Computed values

According to DFT (r2SCAN), Cu2MoO4(O2) [P2/c] has a net spin moment of 0.00 μB per atom.